{"compound": "B19 VPt", "system": "+3.6% uniaxial strain along [100], other dimensions held", "method": "DFT-LDA", "theoretical band gap [eV]": 0.00}
{"compound": "Mn3Pt4Ni4", "space_group": "Immm", "method": "GGA-PBEsol", "remark": "not the ground state", "density of states within about 0.4 eV of the Fermi level [states/eV per atom]": 1.341, "spin polarisation near the Fermi level [%]": 12.72, "largest spin moment on one atom [μB]": 3.167}
{"compound": "ZrNiGe4", "space_group": "P4/mmm", "method": "r²SCAN", "density of states within about 0.2 eV of the Fermi level [states/eV per atom]": 0.425}
{"compound": "L12 CoPt3", "system": "+0.75% uniaxial strain along [110]", "method": "GGA-PBEsol", "largest spin moment on one atom [μB]": 1.910, "uniaxial stress, positive in tension [GPa]": 2.178, "lab value": "unstrained CoPt3 (Cu3Au type, Pm-3m): ordered moment 1.64 μB (for Co, atomically ordered)"}
{"compound": "C2H6Cl5SeTa", "space_group": "Cmc21", "method": "SevenNet-0+D3(BJ) (machine-learned potential)", "volume [Å³ per atom]": 17.3}
{"compound": "Mn2NiO8", "space_group": "P-3", "system": "spins up-up-down", "method": "HSE", "largest spin moment on one atom [μB]": 1.561}
{"compound": "Co3Pt2PdNi2", "space_group": "Pmmm", "method": "r²SCAN", "longest distance from Pt to its first shell of neighbours [Å]": 2.695}
{"compound": "TiCoIrAl", "space_group": "P4222", "method": "r2SCAN+rVV10", "remark": "doubtful: it includes the strain energy of another functional's geometry", "formation energy [eV per atom]": -0.82}
{"compound": "Ta4Zr", "space_group": "I4/m", "method": "EAM (force field)", "shear modulus (Hill average) [GPa]": 63.75, "Young's modulus (Hill average) [GPa]": 171.1, "elastic constant C11 [GPa]": 261.6, "elastic constant C12 [GPa]": 128.6, "elastic constant C13 [GPa]": 148.7, "elastic constant C33 [GPa]": 245.3}
{"compound": "Bi2Se3", "space_group": "P31c", "system": "+2% biaxial strain in the (10-10) plane, other dimensions held", "method": "PET-MAD-S 1.6 (machine-learned potential)", "energy relative to the unstrained cell [meV/atom]": 3.558, "mean in-plane stress, positive in tension [GPa]": 0.830}
{"compound": "Ge3Si2C", "space_group": "P3m1", "method": "GGA-PBEsol", "volume [Å³ per atom]": 18.1}
{"compound": "C6H11NO2", "space_group": "Pna21", "method": "HSE06+D3", "theoretical band gap [eV]": 6.61}
{"compound": "TiZnAl", "space_group": "P63/mmc", "system": "-2% uniaxial strain along [1-100]", "method": "r²SCAN", "lattice constant a [Å]": 4.192, "lattice constant c [Å]": 5.900, "density [g/cm³]": 5.125, "mean distance to the nearest neighbour [Å]": 2.551, "shortest distance from Zn to its first shell of neighbours [Å]": 2.420, "longest distance from Zn to its first shell of neighbours [Å]": 2.443}
{"compound": "CuTeAsSe", "space_group": "R3m", "method": "GGA-PBEsol", "remark": "doubtful: the gap is so narrow that the bands may be inverted", "electron effective mass [electron masses]": 0.32}
{"compound": "Na3Sc3Ga2N6", "space_group": "P-6", "method": "r²SCAN", "formation energy [eV per atom]": -0.72}
{"compound": "COTe", "space_group": "R3m", "system": "at 2 GPa", "method": "PET-OMat-S+D3(BJ) (machine-learned potential)", "lowest optical phonon at the zone centre (negative if imaginary) [cm⁻¹]": 142.7}